First-principles data

Boltzmann equation in r2SCAN gives tetragonal AgZn2AlTe4 (space group I-42m, no. 121) a Wigner coherence term as a fraction of the total lattice thermal conductivity at 300 K (r2SCAN, Boltzmann transport) of 1.84 %, an anisotropy factor κ_lat(max)/κ_lat(min) at T = 300 K from the BTE with the r2SCAN meta-GGA of 1.12, a lowest principal lattice thermal conductivity at 300 K from the phonon Boltzmann equation with r2SCAN force constants of 4.17 W m-1 K-1, a mean relative phonon linewidth at 300 K (r2SCAN) of 1.3 % and an isotropic average of the lattice thermal conductivity at 300 K at the r2SCAN level of 4.5 W m-1 K-1.